PBEsol+DMFT gives a neutral manganese-on-copper antisite in BaCuMnSe3 [Cmcm] (36-atom simulation cell) a largest lasting magnetic moment of any d shell in the paramagnetic regime of 4.178 μB and a maximum equal-time d-shell moment of 4.256 μB. r2SCAN predicts that a neutral cobalt vacancy in ScCo4Al8 [I4/mmm] (26-atom simulation cell) has an average outward relaxation of the first-neighbor shell around the defect of 0.010 Å and a maximum atomic displacement in the host lattice of 0.085 Å. r2SCAN+SOC predicts that the (11-20) Li2BaCaP2 surface [P-3m1] (8.8 Å slab) (remark: doubtful: it includes the strain energy of another functional's geometry) has a surface energy per unit area of 0.74 J/m². optB86b-vdW gives Fe2Co2SiGe [Pmn21] a mean density of states in a window of roughly ±0.4 eV centred on E_F of 1.029 states/eV per atom, a spin polarisation of the electronic states near the Fermi level of -45.95 % and a largest local spin magnetic moment μ_spin of 2.194 μB. HSE06 gives the (100) surface of RuCo2Ni3Al6 [P2/m] (6.0 Å film) a mean density of states in a window of roughly ±0.2 eV centred on E_F of 0.205 states/eV per atom, a spin polarisation of the electronic states near the Fermi level of 23.75 % and a largest local spin magnetic moment μ_spin of 1.728 μB. r2SCAN predicts that the (100) surface of ZrMoSi [Pnma] (6.9 Å film) has a nearest-neighbor distance averaged over all atoms of 2.572 Å, a film thickness (nucleus to nucleus) of 5.812 Å and a minimum interatomic distance of 2.426 Å. r2SCAN predicts that PdNi2Au3Sn6 [P-3m1] has an a of 4.138 Å, a unit cell dimension c of 16.29 Å, a mass density of 10.50 g cm⁻³, a nearest-neighbor distance averaged over all atoms of 2.661 Å and a minimum interatomic distance of 2.629 Å. r2SCAN+rVV10 gives the (100) ZrTi2GeO8 surface [Cmm2] (9.7 Å slab) an ionization energy of 7.75 eV.